First-principles data

Formula & Symmetry & System & Theory & Theoretical smallest direct gap [eV] \\
\hline
PbSc$_{2}$GeO$_{6}$ & R3, #146 & lattice fixed to that of PbSc$_{2}$SnO$_{6}$ & DFT (PBEsol) & 2.246 \\